At the RPBE on r2SCAN geometries level, vacancy-mediated lithium diffusion in Al in Fm-3m, cubic (on the Al sublattice, in a pair with one Al vacancy) (remark: the same calculation in r2SCAN missed its lab check on differences between solutes) shows an activation energy of diffusion with equilibrium vacancies of 1.23 eV and an activation energy of diffusion at a fixed vacancy concentration of 0.68 eV.
According to optB86b-vdW on r2SCAN geometries, vacancy-mediated tin diffusion in Pt-Al compound PtAl2 in Fm-3m, cubic (Al-site species + V_Al pair, chemical-potential range cut off by elemental precipitation or spontaneous vacancies, stability against other compounds not imposed) (remark: the same calculation in r2SCAN missed its lab check; diffusion in real samples may be far faster) has an activation energy of diffusion with equilibrium vacancies (Pt-rich) of 1.73 eV and an activation energy of diffusion with equilibrium vacancies (Al-rich) of 3.05 eV.
According to optB86b-vdW on r2SCAN geometries, Sn migration by the vacancy mechanism in TiB2 in P6/mmm (on Ti's site, paired with a vacancy of Ti, rich limits set by the pure elements or spontaneous vacancies, ignoring other compounds) (remark: the same calculation in r2SCAN missed its lab check; may not be converged with the cell's size; an upper bound; diffusion in real samples may be far faster) has an activation energy of diffusion with equilibrium vacancies (Ti-rich) of 10.36 eV and an activation energy of diffusion with equilibrium vacancies (B-rich) of 7.07 eV.
According to optB86b-vdW on r2SCAN geometries, Ir migration by the vacancy mechanism in Ru2Al3 in I4/mmm (on Ru's site, paired with a vacancy of Ru, rich limits set by the pure elements or spontaneous vacancies, ignoring other compounds) (remark: the same calculation in r2SCAN missed its lab check; diffusion in real samples may be far faster) has an activation energy of diffusion with equilibrium vacancies (Ru-rich) of 5.65 eV and an activation energy of diffusion with equilibrium vacancies (Al-rich) of 3.98 eV.
According to optB86b-vdW on r2SCAN geometries, vacancy-mediated zirconium diffusion in molybdenum phosphide MoP in P-6m2, hexagonal (Mo-site species + V_Mo pair, chemical-potential range cut off by elemental precipitation or spontaneous vacancies, stability against other compounds not imposed) (remark: the same calculation in r2SCAN missed its lab check; a structure wasn't relaxed in its final electronic state; diffusion in real samples may be far faster) has an activation energy of diffusion with equilibrium vacancies (Mo-rich) of 6.18 eV and an activation energy of diffusion with equilibrium vacancies (P-rich) of 4.81 eV.
At the r2SCAN level, vacancy-mediated platinum diffusion in Rh-Al compound RhAl in Pm-3m, cubic (Al-site species + V_Al pair, chemical-potential range cut off by elemental precipitation or spontaneous vacancies, stability against other compounds not imposed) (remark: this method missed its lab check; an upper bound; diffusion in real samples may be far faster) shows an activation energy of diffusion with equilibrium vacancies (Rh-rich) of 2.68 eV and an activation energy of diffusion with equilibrium vacancies (Al-rich) of 4.46 eV.
According to optB86b-vdW on r2SCAN geometries, vacancy-mediated bismuth diffusion in Mo in Im-3m, cubic (on the Mo sublattice, in a pair with one Mo vacancy) (remark: the same calculation in r2SCAN missed its lab check on differences between solutes) has an activation energy of diffusion with equilibrium vacancies of 3.75 eV and an activation energy of diffusion at a fixed vacancy concentration of 0.85 eV.
At the optB86b-vdW on r2SCAN geometries level, vacancy-mediated gallium diffusion in Ru-Ti compound RuTi in Pm-3m, cubic (Ru-site species + V_Ru pair, chemical-potential range cut off by elemental precipitation or spontaneous vacancies, stability against other compounds not imposed) (remark: the same calculation in r2SCAN missed its lab check; an upper bound; diffusion in real samples may be far faster) shows an activation energy of diffusion with equilibrium vacancies (Ru-rich) of 6.61 eV and an activation energy of diffusion with equilibrium vacancies (Ti-rich) of 5.08 eV.
At the optB86b-vdW on r2SCAN geometries level, vacancy-mediated tantalum diffusion in W in Pm-3n, cubic (on the W sublattice, in a pair with one W vacancy) (remark: the same calculation in r2SCAN missed its lab check on differences between solutes) shows an activation energy of diffusion with equilibrium vacancies of 6.50 eV and an activation energy of diffusion at a fixed vacancy concentration of 2.89 eV.
According to optB86b-vdW on r2SCAN geometries, Fe migration by the vacancy mechanism in OsAl in Pm-3m (on Os's site, paired with a vacancy of Os, rich limits set by the pure elements or spontaneous vacancies, ignoring other compounds) (remark: the same calculation in r2SCAN missed its lab check; an upper bound; diffusion in real samples may be far faster) has an activation energy of diffusion with equilibrium vacancies (Os-rich) of 3.96 eV and an activation energy of diffusion with equilibrium vacancies (Al-rich) of 3.22 eV.
At the optB86b-vdW on r2SCAN geometries level, vacancy-mediated antimony diffusion in titanium silicide TiSi in Pnma, orthorhombic (replacing silicon, paired with a silicon vacancy, axes b < c < a, rich limits from the pure elements or spontaneous vacancy formation, competing compounds not considered) (remark: the same calculation in r2SCAN missed its lab check; diffusion in real samples may be far faster) shows an activation energy of diffusion with equilibrium vacancies (Ti-rich) of 4.04 eV and an activation energy of diffusion with equilibrium vacancies (Si-rich) of 5.59 eV.
According to optB86b-vdW on r2SCAN geometries, Sn migration by the vacancy mechanism in RuSi in Pm-3m (on Si's site, paired with a vacancy of Si, rich limits set by the pure elements or spontaneous vacancies, ignoring other compounds) (remark: the same calculation in r2SCAN missed its lab check; diffusion in real samples may be far faster) has an activation energy of diffusion with equilibrium vacancies (Ru-rich) of 2.04 eV and an activation energy of diffusion with equilibrium vacancies (Si-rich) of 2.64 eV.
According to RPBE on r2SCAN geometries, vacancy-mediated potassium diffusion in vanadium aluminum carbide V2AlC in P63/mmc, hexagonal (on the Al sublattice, in a pair with one Al vacancy) (remark: the same calculation in r2SCAN missed its lab check; diffusion in real samples may be far faster) has an activation energy of diffusion with equilibrium vacancies (against bulk Al) of 2.92 eV.
At the optB86b-vdW on r2SCAN geometries level, Nb migration by the vacancy mechanism in Ni3Si in Pm-3m (on Ni's site, paired with a vacancy of Ni, rich limits set by the pure elements or spontaneous vacancies, ignoring other compounds) (remark: the same calculation in r2SCAN missed its lab check; an upper bound; diffusion in real samples may be far faster) shows an activation energy of diffusion with equilibrium vacancies (Ni-rich) of 2.15 eV and an activation energy of diffusion with equilibrium vacancies (Si-rich) of 1.55 eV.
At the r2SCAN level, Nb migration by the vacancy mechanism in Mo3Si in Pm-3n (on Mo's site, paired with a vacancy of Mo, rich limits set by the pure elements or spontaneous vacancies, ignoring other compounds) (remark: this method missed its lab check; diffusion in real samples may be far faster) shows an activation energy of diffusion with equilibrium vacancies (Mo-rich) of 5.52 eV and an activation energy of diffusion with equilibrium vacancies (Si-rich) of 5.08 eV.
According to RPBE on r2SCAN geometries, vacancy-mediated zirconium diffusion in tantalum silicide TaSi2 in P6222, hexagonal (Ta-site species + V_Ta pair, chemical-potential range cut off by elemental precipitation or spontaneous vacancies, stability against other compounds not imposed) (remark: the same calculation in r2SCAN missed its lab check; an upper bound; diffusion in real samples may be far faster) has an activation energy of diffusion with equilibrium vacancies (Ta-rich) of 8.27 eV and an activation energy of diffusion with equilibrium vacancies (Si-rich) of 6.93 eV.
According to r2SCAN, Bi migration by the vacancy mechanism in Ta in Im-3m (on Ta's site, paired with a vacancy of Ta) (remark: this method missed its lab check on differences between solutes) has an activation energy of diffusion with equilibrium vacancies of 3.73 eV and an activation energy of diffusion at a fixed vacancy concentration of 0.57 eV.
At the optB86b-vdW on r2SCAN geometries level, V migration by the vacancy mechanism in WC in P-6m2 (on W's site, paired with a vacancy of W, rich limits set by the pure elements or spontaneous vacancies, ignoring other compounds) (remark: the same calculation in r2SCAN missed its lab check; diffusion in real samples may be far faster) shows an activation energy of diffusion with equilibrium vacancies (W-rich) of 10.11 eV and an activation energy of diffusion with equilibrium vacancies (C-rich) of 9.62 eV.
At the RPBE on r2SCAN geometries level, vacancy-mediated iron diffusion in niobium nitride Nb4N3 in I4/mmm, tetragonal (Nb-site species + V_Nb pair, chemical-potential range cut off by elemental precipitation or spontaneous vacancies, stability against other compounds not imposed) (remark: the same calculation in r2SCAN missed its lab check; diffusion in real samples may be far faster) shows an activation energy of diffusion with equilibrium vacancies (Nb-rich) of 4.39 eV and an activation energy of diffusion with equilibrium vacancies (N-rich) of 3.02 eV.
According to PBEsol on r2SCAN geometries, vacancy-mediated tantalum diffusion in niobium silicide NbSi2 in P6222, hexagonal (Nb-site species + V_Nb pair, chemical-potential range cut off by elemental precipitation or spontaneous vacancies, stability against other compounds not imposed) (remark: the same calculation in r2SCAN missed its lab check; an upper bound; diffusion in real samples may be far faster) has an activation energy of diffusion with equilibrium vacancies (Nb-rich) of 8.85 eV and an activation energy of diffusion with equilibrium vacancies (Si-rich) of 6.87 eV.
At the optB86b-vdW on r2SCAN geometries level, Sc migration by the vacancy mechanism in HfC in Fm-3m (on Hf's site, paired with a vacancy of Hf, rich limits set by the pure elements or spontaneous vacancies, ignoring other compounds) (remark: the same calculation in r2SCAN missed its lab check; a lower path may be missing; diffusion in real samples may be far faster) shows an activation energy of diffusion with equilibrium vacancies (Hf-rich) of 13.32 eV and an activation energy of diffusion with equilibrium vacancies (C-rich) of 11.90 eV.
At the optB86b-vdW on r2SCAN geometries level, vacancy-mediated antimony diffusion in niobium carbide NbC in Fm-3m, cubic (C-site species + V_C pair, chemical-potential range cut off by elemental precipitation or spontaneous vacancies, stability against other compounds not imposed) (remark: the same calculation in r2SCAN missed its lab check; diffusion in real samples may be far faster) shows an activation energy of diffusion with equilibrium vacancies (Nb-rich) of 3.18 eV and an activation energy of diffusion with equilibrium vacancies (C-rich) of 3.31 eV.